crystal	space group	theory	result
BaO3Rh	No. 194	PET-OMAD-S (machine-learned potential)	atomic volume 14.0 A^3/atom
CdMg3S3Se	No. 25	PBEsol	formation enthalpy -1.17 eV atom⁻¹